Computed values

Q: What does PBEsol give for beta-silicon nitride (P63 before optimization) (remark: doubtful: it includes the strain energy of another functional's geometry)?
A: The ΔE (vs. P63/m phase) is -0.01 meV/atom.